Within r²SCAN+rVV10, interstitial N in 1T-HfS₂ in P3̄m1 is found to have a d_min(N–S), q = +1 of 1.64 Å, a d_min(N–S), q = 0 of 1.67 Å and a d_min(N–S), q = -1 of 1.69 Å.